Compound	Symmetry	System	Functional	Remark	ΔE_sub [eV]
Hf4Ti2Al3C3	C2/c, No. 15	N dopant on a C site (N_C) (site 2 of 2), 1 of 6 replaced	GGA-PBEsol	doubtful	-2.01
Pt4S3Se3Te2	P1	Sb substituting for Te (site 1 of 2), 1 in 4	HSE06+D3(BJ)	-	0.19
Na4CoO4	P-1	N substituting for O (site 4 of 4), 1 in 16	HSE	not the ground state; doubtful: two programs disagree under PBEsol	4.70
YTi2Co2	I4/mmm, No. 139	Fe dopant on a Co site (Fe_Co), 1 of 10 replaced	r²SCAN	-	0.82
Ti2NbSi6	C222, No. 21	Bi dopant on a Si site (Bi_Si) (14-fold site), 1 of 24 replaced	GGA-PBEsol	-	2.20
ordered SnS1.5Te0.5	-	P dopant on a S site (P_S) (site 2 of 3) in a sheet, 1 of 18 replaced	HSE	doubtful: it includes the strain energy of another functional's geometry	1.80
Co3Si	P6_3/mmc, No. 194	Cr dopant on a Co site (Cr_Co), 1 of 18 replaced	HSE	doubtful: it includes the strain energy of another functional's geometry	-9.61
Ta3Al2C	P4_132, No. 213	Sn dopant on an Al site (Sn_Al), 1 of 8 replaced	N12	doubtful	1.11